DFT results

formula  space group  system  theory  remark  result
rutile germanium(IV) oxide  -  Mo_{Ge} center, net spin 2 μB at charge 0 and 3 μB at charge -1  DD-r2SCAN  such values missed their lab check  E_rel (q = 0, from the q = -1 geometry) 0.91 eV; electron–phonon coupling strength (Huang–Rhys factor) in charge state 0, from the geometry of charge state -1 11; effective phonon energy at charge 0, 0/-1 configuration coordinate 81 meV; E_rel (q = -1, from the q = 0 geometry) 0.92 eV; electron–phonon coupling strength (Huang–Rhys factor) in charge state -1, from the geometry of charge state 0 11; effective phonon energy at charge -1, 0/-1 configuration coordinate 80 meV
moly disilicide  I4/mmm  Cl interstitial migration, on the way Cl takes a site of Si and pushes that atom out, in the slowest direction, along [001]  r2SCAN + harmonic transition-state theory  not checked against measurements; one saddle of the network is mostly a move of host atoms, with an assumed prefactor; most of the impurity would be trapped at vacancies, so a measured diffusivity would be lower  base-10 logarithm of the diffusivity D (m²/s) at 100 °C -26.6; base-10 logarithm of the diffusivity D (m²/s) at 400 °C -17.2; base-10 logarithm of the diffusivity D (m²/s) at 800 °C -13.0; diffusion activation energy Q (from the slope of the Arrhenius plot at 400 °C) 1.55 eV; common logarithm of the diffusion frequency factor D₀ in m²/s at 400 °C -5.6
hydroxylated α-Al₂O₃ (0001) with a bridging OH density of 15.3 nm⁻²  -  reaction O-H* + O-Al(OiPr)2* → (O)2Al(OiPr)* + iPrOH (later ligand exchange; following O-H* + Al(OiPr)3 → O-Al(OiPr)2* + iPrOH; the grafted Al is bonded to one O and two OH of the surface), 1.37 nm² cell  r2SCAN+rVV10  -  ZPE correction to the forward activation energy -0.09 eV; ZPVE correction to the reaction energy to the separated products -0.03 eV
non-crystalline Ga-Zn oxide of metal composition Ga:Zn = 5:1  -  O atom (bonded to 2 Ga and 1 Zn; 2.56 Å from the defect) at an O vacancy holding one H (charge -1; as H on metal; the missing O was bonded to 3 Ga; nearest metals Ga at 1.9 Å, Ga at 2.0 Å, Ga at 2.5 Å, Ga at 2.9 Å and Zn at 3.0 Å)  DFT (r2SCAN)  such values missed their lab check; a learned potential made the glass; metals trap two of the electrons; includes a lasting rearrangement of the glass  oxygen-17 quadrupolar coupling C_Q 3.81 MHz; η_Q 0.34
gas-phase dissociation Cu(acac)(py) → Cu(py) + acac  -  acac: acetylacetonato, py: pyridine  r2SCAN-D4//ωB97X-D3(BJ)  not checked against measurements  bond dissociation energy at 0 K 4.16 eV
[Ca(C₂H₄O₇P₂)(H₂O)₅]²⁻ dianion in the aqueous phase  -  pentagonal bipyramidal, singlet, ligand bound by 2 phosphoryl O, protonated at alcohol O; ligand, in any protonation state: 1-hydroxyethane-1,1-diphosphonate  B3LYP-D4/C-PCM with no outer waters  -  shortest phosphoryl O–Ca bond 2.361 angstrom; longest Ca–O(phosphoryl) bond length 2.373 angstrom; shortest Ca–O(water) distance 2.397 angstrom; d_max(Ca–OH2) 2.520 angstrom
layered hexagonal AlN co-doped with 4.17 cat% Sr and 4.17 cat% Ge, held flat  -  stress-free, one quasi-random Al44Sr2Ge2N48 cell  r2SCAN+rVV10  -  effective coordination number (ECN) of N 4.4; mean N bond length 1.951 angstrom
cubic BAs  F-43m  interstitial H, net spin 0 μB at charge +1 and 1 μB at charge 0  HISS  this method missed its lab check  donor level (+1/0) above E_v 0.81 eV; donor level (+1/0) below E_c 1.34 eV
Al₃Ni₂  P-3m1  Nb diffusion by exchange with a vacancy, on Ni's site, paired with a vacancy of Ni  optB86b-vdW on r2SCAN geometries  the same calculation in r2SCAN missed its lab check; may not be converged with the cell's size; an upper bound  activation energy of diffusion at a fixed vacancy concentration 0.85 eV
SiO₂(101) (α-cristobalite, 4.9 single silanols/nm²)  -  reaction O-H* + Ti(C5Me5)(OMe)3 → O-Ti(OMe)3* + C5Me5H (first ligand exchange), 1.63 nm² cell  transition-state theory on HSE06-D3(BJ)//r2SCAN+rVV10  r2SCAN+rVV10 missed its lab check on barriers  log10(k/s⁻¹) from the adsorbed state at 100 °C -4.8; log10(k/s⁻¹) from the adsorbed state at 200 °C -1.1; log10(k/s⁻¹) from the adsorbed state at 300 °C 1.3; log10(k/s⁻¹) from the adsorbed state at 400 °C 3.0
Zn and Ti co-doped wurtzite AlN (8.33% and 8.33% of cation sites, respectively)  -  (0001) film at +2% biaxial strain, one quasi-random Al40Zn4Ti4N48 cell, lowest unconstrained path found for polarization reversal in 48 formula units  r2SCAN+rVV10  not checked against measurements  barrier height for polarization switching 73.0 meV per formula unit
HI adsorbate on RhSi(011) in the MnP structure type (axis setting b < a < c), Si-terminated and precovered with 8.8 I atoms per nm²  -  1.58 nm² cell  r2SCAN+rVV10//rev-vdW-DF2  the same calculation in rev-vdW-DF2 missed its lab check on clean surfaces  surface binding energy of the adsorbate, E_b (negative if bound) -0.34 eV
a 3-atom Sn cluster on Si(111), with one H on each top Si atom  -  lowest form found, unreacted with the surface  r2SCAN+rVV10  this method missed its lab check; the intact adatom is only metastable; rests on an intact structure that is metastable against reacting with the surface  binding energy per atom relative to isolated adatoms (positive = bound) 1.27 eV; adatom detachment energy (one atom, final state an isolated adatom) 2.24 eV
N on O's site with added H near the interface of amorphous Al2O3 on β-Ga2O3(-201)  -  3.3 Å into the β-Ga2O3 from interface 1  HISS  one site in one model; shallow levels aren't counted; the passivant doesn't stay bonded at the defect; includes a wider rearrangement of the stack; a more oxidized form may be more stable; a charge that is stable in HSE06 wasn't tried in r2SCAN; its depth differs with its charge  stable charge state at E_F = VBM of β-Ga₂O₃ 6 e; most stable charge state q with Fermi level at the conduction-band minimum of β-Ga₂O₃ 0.00 e
gallium mononitride  -  Fe_{Ga}–Cd_{Ga} complex, charge 0, spin 2, about C1 symmetry, nucleus: Ga with 4 N at 1.93 to 1.96 Å, 3.23 Å from the atom with the most spin  hybrid DFT (HSE06)  -  C_Q(⁶⁹Ga) 15.2 MHz; quadrupolar asymmetry parameter η_Q 0.20; Voronoi spin population of the atom 0.015 electrons; spin-up minus spin-down s occupation in the atom's PAW sphere 0.005 electrons; l = 1 component of the spin population in the atom's PAW sphere 0.013 electrons; d-projected spin magnetization within the atom's PAW sphere -0.001 electrons
monoclinic zirconium(IV) oxide  -  Y_{Zr}–C_{O} complex, charge 0, at a 3-fold site of O, C1 symmetry, local vibrational mode: the only one, mainly a stretch of O-C  RPBE at r2SCAN's lattice  its lab check passed, but had no case like this  harm. freq. 902 1/cm
niobium monoarsenide  I4₁md  substrate-free layer, 0.68 nm thick, parallel to the (112) plane, 6 atomic layers, unlike faces with the top one Nb-terminated, with 3.2 H atoms/nm² adsorbed in an ordered layer on the top face, 300 K, current along [1-10], by projection on atomic spheres  DFT (r2SCAN)  magnetic here, unlike the bulk, perhaps spuriously; functionals differ widely on its moments; gapped, so only thermal carriers conduct and the value is very unsure  fraction of the ballistic conductance carried by the adsorbed H atoms 0.2 %; ballistic conductance projected onto layer 1 from the top (Nb), normalised to the total 44.2 %; ballistic conductance projected onto layer 2 from the top (As), normalised to the total 3.9 %; ballistic conductance projected onto layer 3 from the top (Nb), normalised to the total 21.1 %; ballistic conductance projected onto layer 4 from the top (As), normalised to the total 2.2 %; ballistic conductance projected onto layer 5 from the top (Nb), normalised to the total 26.1 %
vacant O site with 2 N occupying 2 adjacent O sites, near the amorphous HfO₂/amorphous In₃GaZn₂O₈ interface  -  0.1 Å into the amorphous HfO2 from interface 1  HISS  one site in one model; shallow levels aren't counted; involves a charge at which two N have bonded as N2 or its anion; the defect moves or rebonds away from this site; includes a wider rearrangement of the stack  stable charge state at the VBM of amorphous In₃GaZn₂O₈ 6 e
HfO2  Pca21  interstitial H next to interstitial H, charge -2, C1 symmetry, local vibrational mode: the 4th highest of 6  DFT (r2SCAN)  -  harm. freq. 1310 1/cm; harmonic vibrational frequency of the doubly deuterated defect (both H → D) 949 1/cm
IGZO  R3m  Co_{In} center, ordered model, neutral, 1e20 defects/cm³  PBEsol (partly with r2SCAN force constants) + T-matrix and Boltzmann transport  the same calculation in r2SCAN missed its lab check; the real, disordered material conducts heat much less well  average inverse phonon lifetime due to defects at 0.5 THz 0.011 ns⁻¹; average inverse phonon lifetime due to defects at 1.5 THz 0.96 ns⁻¹; average inverse phonon lifetime due to defects at 3 THz 21 ns⁻¹
cubic diamond (carbon)  -  Cuᵢ center, neutral, 1 unpaired electron, 1e20 defects/cm³  PBEsol (partly with r2SCAN force constants) + T-matrix and Boltzmann transport  the same calculation in r2SCAN missed its lab check; leaves out scattering by the defect's spin or reorientation; rough, as its electronic state depends on the k-points; the force constants are rough  lattice thermal conductivity at 300 K with a boundary scattering length of 20 nm 57.6 W m-1 K-1; lattice thermal conductivity at 300 K with a boundary scattering length of 100 nm 131 W m-1 K-1; lattice thermal conductivity at 300 K with a boundary scattering length of 1000 nm 206 W m-1 K-1
ordered Hf₀.₅Zr₀.₅O₂  Pc  Y_{Zr}–Ti_{Hf} complex, polar orthorhombic phase, Hf and Zr in alternate (001) planes, charge 0, spin 1/2, about C1 symmetry, nucleus: Hf with 7 O at 2.09 to 2.25 Å, 2.11 Å from the atom with the most spin  PBEsol on HSE06 geometries  hardly checked against measurements for such a metal; a lower, rearranged state exists; the isotropic part lacks core polarization  ¹⁷⁷Hf Fermi contact hyperfine interaction -12.4 MHz; ¹⁷⁷Hf anisotropic hyperfine parameter b (A∥ = a + 2b) -0.22 MHz
AlAu  P2₁/m  O at a vacancy of Au near Au on Al's site, replacing one 2e Al atom whose nearest neighbor is Au at 2.59 Å, cell with β = 92°  r2SCAN + defect scattering theory  not checked against measurements  direction-averaged residual resistivity per atomic percent in the dilute limit 25.5 μΩ cm per at.%; dilute-limit defect resistivity per at.% for current along a 38.1 μΩ cm per at.%; dilute-limit defect resistivity per at.% for current along b 22.5 μΩ cm per at.%; dilute-limit defect resistivity per at.% for current along c 15.8 μΩ cm per at.%
As₂Se₃ in the amorphous state  -  one N2 molecule, at one cell's bottleneck, centred 2.19 Å from the nearest atom of the undisturbed glass, closest contact N to As 2.99 Å  r2SCAN+rVV10  not checked against measurements; a learned potential made the glass; what the saddle joins is unconfirmed; the barrier is only a lower bound for its path  E_a for permeation (highest transition state on the easiest route through the glass vs. the free gas) 0.96 eV; percolation barrier for diffusion through the glass, measured from the deepest site 0.93 eV; permeation-barrier zero-point correction ΔE_ZPE 0.03 eV